the gas-phase reaction Si(OMe)3(OiPr) → Si(OMe)3 + OiPr was studied in a collision-limit estimate on ωB97M-V//PBE0-D3(BJ) (remark: not checked against measurements), where its upper limit of log10 k∞ (k∞ in s⁻¹) at 200 °C equals -38.5, its upper limit of log10 k∞ (k∞ in s⁻¹) at 300 °C equals -28.3 and its upper limit of log10 k∞ (k∞ in s⁻¹) at 400 °C equals -21.1.
the gas-phase reaction GeH2Me2 → GeHMe2 + H was studied in a collision-limit estimate on CCSD(T)//PBE0-D3(BJ) (remark: not checked against measurements), where its upper limit of log10 k∞ (k∞ in s⁻¹) at 200 °C equals -22.6, its upper limit of log10 k∞ (k∞ in s⁻¹) at 300 °C equals -15.7 and its upper limit of log10 k∞ (k∞ in s⁻¹) at 400 °C equals -10.8.
the gas-phase reaction InCl2(NMe2) → InCl(NMe2) + Cl was studied in a collision-limit estimate on r2SCAN-D4//PBE0-D3(BJ) (remark: not checked against measurements), where its upper limit of log10 k∞ (k∞ in s⁻¹) at 200 °C equals -20.5, its upper limit of log10 k∞ (k∞ in s⁻¹) at 300 °C equals -13.7 and its upper limit of log10 k∞ (k∞ in s⁻¹) at 400 °C equals -9.0.
the gas-phase reaction NbCl4(NCO) → NbCl4 + NCO was studied in a collision-limit estimate on ωB97M(2)//PBE0-D3(BJ) (remark: not checked against measurements), where its upper limit of log10 k∞ (k∞ in s⁻¹) at 200 °C equals -15.3, its upper limit of log10 k∞ (k∞ in s⁻¹) at 300 °C equals -9.3 and its upper limit of log10 k∞ (k∞ in s⁻¹) at 400 °C equals -5.1.
Within a collision-limit estimate on PBE0-D3(BJ), the gas-phase reaction La(iBu)3 → La(iBu)2 + iBu (remark: not checked against measurements) is found to have an upper limit of log10 k∞ (k∞ in s⁻¹) at 200 °C of -8.7, an upper limit of log10 k∞ (k∞ in s⁻¹) at 300 °C of -3.5 and an upper limit of log10 k∞ (k∞ in s⁻¹) at 400 °C of 0.2.
the gas-phase reaction PMe2(iPr) → PMe2 + iPr was studied in a collision-limit estimate on ωB97M-V//PBE0-D3(BJ) (remark: not checked against measurements), where its upper limit of log10 k∞ (k∞ in s⁻¹) at 200 °C equals -11.8, its upper limit of log10 k∞ (k∞ in s⁻¹) at 300 °C equals -6.2 and its upper limit of log10 k∞ (k∞ in s⁻¹) at 400 °C equals -2.3.
Within a collision-limit estimate on r2SCAN-D4//PBE0-D3(BJ), the gas-phase reaction Sn(acac)2 → Sn(acac) + acac (acac: acetylacetonato) (remark: not checked against measurements) is found to have an upper limit of log10 k∞ (k∞ in s⁻¹) at 200 °C of -17.2, an upper limit of log10 k∞ (k∞ in s⁻¹) at 300 °C of -10.5 and an upper limit of log10 k∞ (k∞ in s⁻¹) at 400 °C of -5.9.
the gas-phase reaction SnH3(CF3) → SnH3 + CF3 was studied in a collision-limit estimate on CCSD(T)//PBE0-D3(BJ) (remark: not checked against measurements), where its upper limit of log10 k∞ (k∞ in s⁻¹) at 200 °C equals -12.3, its upper limit of log10 k∞ (k∞ in s⁻¹) at 300 °C equals -7.0 and its upper limit of log10 k∞ (k∞ in s⁻¹) at 400 °C equals -3.3.
Within a collision-limit estimate on ωB97M-V//PBE0-D3(BJ), the gas-phase reaction SiMe3(SiCl3) → SiMe3 + SiCl3 (remark: not checked against measurements) is found to have an upper limit of log10 k∞ (k∞ in s⁻¹) at 200 °C of -19.6, an upper limit of log10 k∞ (k∞ in s⁻¹) at 300 °C of -12.8 and an upper limit of log10 k∞ (k∞ in s⁻¹) at 400 °C of -7.9.
Within a collision-limit estimate on ωB97M-V//PBE0-D3(BJ), the gas-phase reaction GePhCl3 → GeCl3 + Ph (remark: not checked against measurements) is found to have an upper limit of log10 k∞ (k∞ in s⁻¹) at 200 °C of -20.7, an upper limit of log10 k∞ (k∞ in s⁻¹) at 300 °C of -13.7 and an upper limit of log10 k∞ (k∞ in s⁻¹) at 400 °C of -8.7.
the gas-phase reaction [BH2(vinyl)]2 → 2 BH2(vinyl) was studied in a collision-limit estimate on PBE0-D3(BJ) (remark: not checked against measurements), where its upper limit of log10 k∞ (k∞ in s⁻¹) at 200 °C equals 3.6, its upper limit of log10 k∞ (k∞ in s⁻¹) at 300 °C equals 6.4 and its upper limit of log10 k∞ (k∞ in s⁻¹) at 400 °C equals 8.3.
Within a collision-limit estimate on r2SCAN-D4//PBE0-D3(BJ), the gas-phase reaction Zn(nBu)Cl → ZnCl + nBu (remark: not checked against measurements) is found to have an upper limit of log10 k∞ (k∞ in s⁻¹) at 200 °C of -11.3, an upper limit of log10 k∞ (k∞ in s⁻¹) at 300 °C of -6.1 and an upper limit of log10 k∞ (k∞ in s⁻¹) at 400 °C of -2.4.
Within a collision-limit estimate on CCSD(T)//PBE0-D3(BJ), the gas-phase reaction YCp2(nPr) → YCp2 + nPr (remark: not checked against measurements; the program warned about an electronic state) is found to have an upper limit of log10 k∞ (k∞ in s⁻¹) at 200 °C of -11.3, an upper limit of log10 k∞ (k∞ in s⁻¹) at 300 °C of -5.8 and an upper limit of log10 k∞ (k∞ in s⁻¹) at 400 °C of -1.9.
the gas-phase reaction Cu(nacnac)(PH3) → Cu(nacnac) + PH3 (nacnac: N,N'-dimethyl-2,4-pentanediiminato) was studied in a collision-limit estimate on ωB97M(2)//PBE0-D3(BJ) (remark: not checked against measurements), where its upper limit of log10 k∞ (k∞ in s⁻¹) at 200 °C equals 3.6, its upper limit of log10 k∞ (k∞ in s⁻¹) at 300 °C equals 5.9 and its upper limit of log10 k∞ (k∞ in s⁻¹) at 400 °C equals 7.5.
the gas-phase reaction PMe2(NHtBu) → PMe2 + NHtBu was studied in a collision-limit estimate on ωB97M(2)//PBE0-D3(BJ) (remark: not checked against measurements), where its upper limit of log10 k∞ (k∞ in s⁻¹) at 200 °C equals -15.9, its upper limit of log10 k∞ (k∞ in s⁻¹) at 300 °C equals -9.6 and its upper limit of log10 k∞ (k∞ in s⁻¹) at 400 °C equals -5.2.
Within a collision-limit estimate on r2SCAN-D4//PBE0-D3(BJ), the gas-phase reaction GeCl(NH2)3 → Ge(NH2)3 + Cl (remark: not checked against measurements) is found to have an upper limit of log10 k∞ (k∞ in s⁻¹) at 200 °C of -27.6, an upper limit of log10 k∞ (k∞ in s⁻¹) at 300 °C of -19.9 and an upper limit of log10 k∞ (k∞ in s⁻¹) at 400 °C of -14.4.
Within a collision-limit estimate on CCSD(T)//PBE0-D3(BJ), the gas-phase reaction Pt(PF3)2 → Pt(PF3) + PF3 (remark: not checked against measurements) is found to have an upper limit of log10 k∞ (k∞ in s⁻¹) at 200 °C of -1.5, an upper limit of log10 k∞ (k∞ in s⁻¹) at 300 °C of 1.8 and an upper limit of log10 k∞ (k∞ in s⁻¹) at 400 °C of 4.2.
the gas-phase reaction WHF5 → WF5 + H was studied in a collision-limit estimate on ωB97M(2)//PBE0-D3(BJ) (remark: not checked against measurements), where its upper limit of log10 k∞ (k∞ in s⁻¹) at 200 °C equals -5.0, its upper limit of log10 k∞ (k∞ in s⁻¹) at 300 °C equals -1.1 and its upper limit of log10 k∞ (k∞ in s⁻¹) at 400 °C equals 1.6.
Within a collision-limit estimate on PBE0-D3(BJ), the gas-phase reaction Pt(iPr-fmd)2 → Pt(iPr-fmd) + iPr-fmd (iPr-fmd: N,N'-diisopropylformamidinato) (remark: not checked against measurements) is found to have an upper limit of log10 k∞ (k∞ in s⁻¹) at 200 °C of -26.6, an upper limit of log10 k∞ (k∞ in s⁻¹) at 300 °C of -18.1 and an upper limit of log10 k∞ (k∞ in s⁻¹) at 400 °C of -12.1.
Within a collision-limit estimate on ωB97M-V//PBE0-D3(BJ), the gas-phase reaction TaCl5(AsH3) → TaCl5 + AsH3 (remark: not checked against measurements) is found to have an upper limit of log10 k∞ (k∞ in s⁻¹) at 200 °C of 12.8.
the gas-phase reaction Rh(acac)(cod) → Rh(cod) + acac (acac: acetylacetonato, cod: 1,5-cyclooctadiene) was studied in a collision-limit estimate on ωB97M(2)//PBE0-D3(BJ) (remark: not checked against measurements), where its upper limit of log10 k∞ (k∞ in s⁻¹) at 200 °C equals -27.6, its upper limit of log10 k∞ (k∞ in s⁻¹) at 300 °C equals -19.0 and its upper limit of log10 k∞ (k∞ in s⁻¹) at 400 °C equals -12.9.
the gas-phase reaction SnH3(NMe2) → SnH3 + NMe2 was studied in a collision-limit estimate on ωB97M(2)//PBE0-D3(BJ) (remark: not checked against measurements), where its upper limit of log10 k∞ (k∞ in s⁻¹) at 200 °C equals -9.9, its upper limit of log10 k∞ (k∞ in s⁻¹) at 300 °C equals -5.0 and its upper limit of log10 k∞ (k∞ in s⁻¹) at 400 °C equals -1.5.
the gas-phase reaction ZnMe(NSi2H6) → ZnMe + NSi2H6 (NSi2H6: disilylamido) was studied in a collision-limit estimate on PBE0-D3(BJ) (remark: not checked against measurements), where its upper limit of log10 k∞ (k∞ in s⁻¹) at 200 °C equals -23.6, its upper limit of log10 k∞ (k∞ in s⁻¹) at 300 °C equals -16.2 and its upper limit of log10 k∞ (k∞ in s⁻¹) at 400 °C equals -11.0.
Within a collision-limit estimate on ωB97M(2)//PBE0-D3(BJ), the gas-phase reaction Ge(acac)2 → Ge(acac) + acac (acac: acetylacetonato) (remark: not checked against measurements) is found to have an upper limit of log10 k∞ (k∞ in s⁻¹) at 200 °C of -18.4, an upper limit of log10 k∞ (k∞ in s⁻¹) at 300 °C of -11.6 and an upper limit of log10 k∞ (k∞ in s⁻¹) at 400 °C of -6.8.
Within a collision-limit estimate on CCSD(T)//PBE0-D3(BJ), the gas-phase reaction Ge(NMe2)2(OH)2 → Ge(NMe2)2(OH) + OH (remark: not checked against measurements) is found to have an upper limit of log10 k∞ (k∞ in s⁻¹) at 200 °C of -30.0, an upper limit of log10 k∞ (k∞ in s⁻¹) at 300 °C of -21.5 and an upper limit of log10 k∞ (k∞ in s⁻¹) at 400 °C of -15.6.
the gas-phase reaction PdI2 → PdI + I was studied in a collision-limit estimate on CCSD(T)//PBE0-D3(BJ) (remark: not checked against measurements), where its upper limit of log10 k∞ (k∞ in s⁻¹) at 200 °C equals -4.4, its upper limit of log10 k∞ (k∞ in s⁻¹) at 300 °C equals -0.8 and its upper limit of log10 k∞ (k∞ in s⁻¹) at 400 °C equals 1.6.
the gas-phase reaction Hf(CF3)(NMe2)3 → Hf(NMe2)3 + CF3 was studied in a collision-limit estimate on ωB97M-V//PBE0-D3(BJ) (remark: not checked against measurements), where its upper limit of log10 k∞ (k∞ in s⁻¹) at 200 °C equals -21.5, its upper limit of log10 k∞ (k∞ in s⁻¹) at 300 °C equals -14.3 and its upper limit of log10 k∞ (k∞ in s⁻¹) at 400 °C equals -9.3.
Within a collision-limit estimate on CCSD(T)//PBE0-D3(BJ), the gas-phase reaction Cu(acac)(OH2) → Cu(acac) + H2O (acac: acetylacetonato) (remark: not checked against measurements) is found to have an upper limit of log10 k∞ (k∞ in s⁻¹) at 200 °C of 8.9, an upper limit of log10 k∞ (k∞ in s⁻¹) at 300 °C of 10.2 and an upper limit of log10 k∞ (k∞ in s⁻¹) at 400 °C of 11.1.
the gas-phase reaction V(NtBu)I3 → V(NtBu)I2 + I was studied in a collision-limit estimate on ωB97M(2)//PBE0-D3(BJ) (remark: not checked against measurements; far from the other functionals), where its upper limit of log10 k∞ (k∞ in s⁻¹) at 200 °C equals -12.3, its upper limit of log10 k∞ (k∞ in s⁻¹) at 300 °C equals -7.0 and its upper limit of log10 k∞ (k∞ in s⁻¹) at 400 °C equals -3.3.
Within a collision-limit estimate on r2SCAN-D4//PBE0-D3(BJ), the gas-phase reaction TaF4(NEt2) → TaF4 + NEt2 (remark: not checked against measurements) is found to have an upper limit of log10 k∞ (k∞ in s⁻¹) at 200 °C of -17.9, an upper limit of log10 k∞ (k∞ in s⁻¹) at 300 °C of -11.3 and an upper limit of log10 k∞ (k∞ in s⁻¹) at 400 °C of -6.7.
Within a collision-limit estimate on PBE0-D3(BJ), the gas-phase reaction Pt(C5Me5)Me3 → Pt(C5Me5)Me2 + Me (remark: not checked against measurements) is found to have an upper limit of log10 k∞ (k∞ in s⁻¹) at 200 °C of -4.2, an upper limit of log10 k∞ (k∞ in s⁻¹) at 300 °C of -0.2 and an upper limit of log10 k∞ (k∞ in s⁻¹) at 400 °C of 2.6.
the gas-phase reaction IrI3 → IrI2 + I was studied in a collision-limit estimate on CCSD(T)//PBE0-D3(BJ) (remark: not checked against measurements; a ground state's spin is unsure; spin-orbit coupling is treated only roughly; the program warned about an electronic state), where its upper limit of log10 k∞ (k∞ in s⁻¹) at 200 °C equals 2.4, its upper limit of log10 k∞ (k∞ in s⁻¹) at 300 °C equals 4.6 and its upper limit of log10 k∞ (k∞ in s⁻¹) at 400 °C equals 6.2.